Computed values

ordered InP₀.₇₅Sb₀.₂₅ (Pmm2, #25) / r²SCAN / maximum zone-centre vibrational frequency of the computational cell: 321.5 1/cm
Sr2Mg4BiSb3 (Amm2) / r²SCAN (remark: doubtful: the cell and its end members may not have kept one structure) / mixing enthalpy with respect to I4/mmm SrMg₂Bi₂ and I4/mmm SrMg₂Sb₂: 0.967 meV atom⁻¹
KSiO₂H (Cmcm, #63) / r²SCAN / formation energy: -1.55 eV/atom
TlInCd2F4Cl2 (I4mm) / DFT-LDA / m_h* (harmonic average over directions): 0.740 m0 / mixing enthalpy with respect to P4mm TlCdF₂Cl and P4mm InCdF₂Cl: -0.874 meV atom⁻¹ / Hill shear modulus: 9.83 GPa / E_Hill: 27.83 GPa / maximum zone-centre vibrational frequency of the computational cell: 444.6 1/cm / Hill-averaged Poisson ratio: 0.416
zirconium vanadium carbide (ZrVC) (C2/m, #12) / GGA-PBEsol / resistivity ρ at 300 K: 39.0 uOhm cm
BeGa₂Te₃Se (P1, #1) / r²SCAN / formation energy: -0.50 eV/atom
Cs3La3TeS5 (Cm) / MACE-MPA-0 (machine-learned potential) / formation energy: -1.80 eV/atom
cesium beryllium antimonide (CsBeSb) (P6̄m2, #187) / AM05 / volume per atom: 31.6 A^3/atom
ScInAl2N4 (P-4m2) / SCAN / formation energy: -1.24 eV/atom
AlB2N3 (Imm2), at 8 GPa / GGA-PBEsol / minimum optical phonon frequency ω_min at the Γ point (imaginary modes negative): 348.5 1/cm / average κ_L at 300 K: 186.2 W/m-K / average lattice thermal conductivity of the isotopically pure crystal at 300 K: 197.8 W/m-K
ordered VSi₀.₂₅Ge₀.₇₅ (R3, #146) / GGA-PBEsol / K_0: 176 GPa
BaCa2Bi2 (P-3m1) / GGA-PBEsol / K_0: 29 GPa